{"formula": "orthorhombic CuMg2Y2", "sg": "Ibam, no. 72", "case": "(100) slab, 6.4 Å slab", "xc": "PET-OMat-S (machine-learned potential)", "surface formation energy [J/m^2]": 1.02}
{"formula": "LaAgCuGe2", "sg": "I-4m2", "case": "(100) surface, 4.3 Å film", "xc": "SevenNet-0 (machine-learned potential)", "surface formation energy [J/m^2]": 0.91}
{"formula": "monoclinic Co2Ni6Pd", "sg": "C2/m, no. 12", "case": "(001) slab, 14.2 Å slab", "xc": "HSE06 hybrid DFT", "D(E) averaged from about 0.2 eV below to about 0.2 eV above E_F [states/eV per atom]": 0.234, "spin polarization P close to the Fermi level [%]": -5.96, "largest local magnetic moment (spin contribution) [Bohr magnetons]": 2.213}
{"formula": "orthorhombic AlGaNiRu", "sg": "Pmmm, no. 47", "case": "substitutional Sn on the Al site (Sn_Al), site fraction 1/8", "xc": "optB88-vdW", "remark": "doubtful: it includes the strain energy of another functional's geometry", "substitutional energy [eV]": 2.71}
{"formula": "monoclinic Al3Cu8", "sg": "C2/m, no. 12", "case": "substitutional Pb on the Al site (Pb_Al) (next to 1 Al and 11 Cu), doped with 16.7% lead", "xc": "r2SCAN meta-GGA", "D(E) averaged from about 0.4 eV below to about 0.4 eV above E_F [states/eV per atom]": 0.262}
{"formula": "monoclinic Ag3CaGa3", "sg": "P2_1/m, no. 11", "xc": "r2SCAN meta-GGA", "E_f [eV per atom]": -0.23}
{"formula": "monoclinic Pb4S2SeTe", "sg": "Pm, no. 6", "case": "neutral vacant S site (Va_S) (site 1 of 2), 32-atom host supercell", "xc": "r2SCAN+rVV10", "average outward displacement of the defect's nearest neighbors [Å]": -0.049, "largest displacement of a host atom [Å]": 0.308}
{"formula": "monoclinic HfS2Se2Ta", "sg": "Cm, no. 8", "xc": "PET-MAD-S 1.6 (machine-learned potential)", "remark": "doubtful: it includes the strain energy of another functional's geometry", "E_f [eV per atom]": -1.35}
{"formula": "Co2NiAgAl4", "sg": "Cmmm", "case": "(100) surface, 15.1 Å film", "xc": "r2SCAN meta-GGA", "D(E) averaged from about 0.2 eV below to about 0.2 eV above E_F [states/eV per atom]": 0.477}
{"formula": "tetragonal Ag5Pd4", "sg": "I4/mmm, no. 139", "case": "substitutional Mg on the Ag site (Mg_Ag) (next to 6 Ag and 6 Pd), site fraction 1/15", "xc": "HSE06 hybrid DFT", "remark": "doubtful", "D(E) averaged from about 0.4 eV below to about 0.4 eV above E_F [states/eV per atom]": 0.224}
{"formula": "A15 PdV3", "case": "substitutional Sn on the vanadium site (Sn_V), site fraction 1/24", "xc": "HSE06 hybrid DFT", "substitutional energy [eV]": -0.24}
{"formula": "rhombohedral Cr2GeMnS6", "sg": "R3, no. 146", "case": "neutral interstitial H (H_i), 30-atom host supercell", "xc": "HSE06 hybrid DFT", "computed energy gap between occupied and unoccupied states [eV]": 0.000, "M_tot per cell [Bohr magnetons]": 32, "largest local magnetic moment (spin contribution) [Bohr magnetons]": 4.445}
{"formula": "cubic Ca6IrSr2", "sg": "Fm-3m, no. 225", "case": "substitutional Pt on the Ir site (Pt_Ir), site fraction 1/4", "xc": "r2SCAN meta-GGA", "substitutional energy [eV]": -1.18}
{"formula": "orthorhombic InSn", "sg": "Pmmn, no. 59", "case": "(001) slab, 20.1 Å slab", "xc": "DFT-LDA", "remark": "doubtful: it includes the strain energy of another functional's geometry", "surface formation energy [J/m^2]": 0.44}
{"formula": "NaYO2", "sg": "C2/c", "case": "neutral Na-on-Y antisite (site 2 of 2), 32-atom cell", "xc": "DFT (PBEsol)", "M_tot per cell [Bohr magnetons]": 2, "largest local magnetic moment (spin contribution) [Bohr magnetons]": 0.270}
{"formula": "hexagonal Fe3SnTa2", "sg": "P6_3/mmc, no. 194", "case": "substitutional In on the Sn site (In_Sn), site fraction 1/6", "xc": "mTASK", "remark": "doubtful: the cells may be in different spin or electronic states, so their differences needn't come from the stated change", "D(E) averaged from about 0.4 eV below to about 0.4 eV above E_F [states/eV per atom]": 0.778, "spin polarization P close to the Fermi level [%]": 23.40, "M_tot per cell [Bohr magnetons]": 39.89}